r2SCAN+D3(BJ) run on ordered W0.5Mo0.5S1.5Se0.5 in Cm, No. 8 finished: volume = 18.6 Å³ per atom
HSE06+D3(BJ)-ATM run on LaO6RuSc2 in R3, No. 146 finished: calculated band gap = 0.00 eV
PBE+U run on FMnO3V in Cmcm, No. 63 finished: volume = 11.4 Å³ per atom
optB88-vdW run on Hf3Zr5N8 in P-6m2, P-6m2 order with 38% unlike pairs finished: density of states within about 0.4 eV of the Fermi level = 0.258 states/eV per atom
MACE-MPA-0+D3(BJ) (machine-learned potential) run on rhombohedral S2W, +1% strain applied along the [0001] axis finished: energy relative to the unstrained cell = 0.241 meV/atom, uniaxial stress, positive in tension = 0.415 GPa
MACE-MPA-0 (machine-learned potential) run on ordered Na0.5Li0.5BiO3 in R3, No. 146, constrained to the NaLiNb2O6 lattice finished: lowest optical phonon at the zone centre (negative if imaginary) = 140.4 cm⁻¹
PET-OMat-S (machine-learned potential) run on ordered SnPbSe1.5Te0.5 in Pmmm, No. 47 finished: formation energy = -0.45 eV per atom
r²SCAN run on La2Lu2N3F3 in Pm finished: hole mass (harmonic mean over directions) = 1.142 m_e
PBE+D3(BJ) run on SnO in Pmn21, -1% uniaxial strain along [001] finished: lowest optical phonon at the zone centre (negative if imaginary) = 95.55 cm⁻¹
GGA-PBEsol run on CdNa in Pmmn, No. 59, -2.4% strain applied along the [100] axis finished: density of states within about 0.2 eV of the Fermi level = 0.381 states/eV per atom, energy relative to the unstrained cell = 2.637 meV/atom, uniaxial stress, positive in tension = -0.943 GPa
rSCAN run on CuS in Fm-3m, No. 225, constrained to the CuSe lattice finished: density of states within about 0.2 eV of the Fermi level = 0.636 states/eV per atom, mean Fermi velocity = 6.585 10⁵ m/s
rigid-ion Morse (force field) run on ordered Ba0.5Sr0.5TiO3 in Fm-3m, No. 225, -0.5% strain applied along the [110] axis finished: volume = 12.4 Å³ per atom